Computed values

| Compound | Space group | Theory | Remark | Highest phonon wavenumber at q = 0 (without LO–TO splitting) [cm-1] |
|---|---|---|---|---|
| intermetallic Pd₈Ag | #139 | EAM (force field) | without LO-TO splitting | 185 |
| Co7Cu | Fm-3m | MACE-MPA-0 (machine-learned potential) | without LO-TO splitting | 263 |